Compound  Symmetry  System  Method  Remark  Result
MgCd3Zn2Se6  Cm, No. 8  -1.5% biaxial strain parallel to (001)  HSE06  -  calculated smallest direct gap 1.967 eV
SrBi2O4  C2/m, No. 12  (100) plane strained biaxially by -3%, remaining dimensions unchanged  BLYP+D3  doubtful  mean electron mass 0.46 m_e
MgHg4S5  P3m1, No. 156  -  MACE-MPA-0 (machine-learned potential)  -  volume 26 Å³/atom
Sb4N6Se  Pnnm, No. 58  -  HSE06  -  bulk modulus 38 GPa
Cs2InF5  P4/mmm, No. 123  (001) plane strained biaxially by +1.5%, remaining dimensions unchanged  PBEsol  -  energy relative to the unstrained cell 0.980 meV/atom; mean in-plane stress, positive in tension 0.497 GPa
beta-tin  I4_1/amd, No. 141  +6.75% shear deformation between [110] and [001]  PBEsol  -  density of states within about 0.2 eV of the Fermi level 0.480 states/eV per atom; mean Fermi velocity 12.53 10⁵ m/s; energy relative to the unstrained cell 8.022 meV/atom; shear stress 1.422 GPa
S2As2O9  P2_1/c, No. 14  at 0.5 GPa  r2SCAN+D3(BJ)+SOC  -  hole mass (harmonic mean over directions) 2.385 m_e
rock-salt YN  Fm-3m  +0.8% biaxial strain in the (110) plane  PBEsol  without LO-TO splitting  top optical phonon 194 cm-1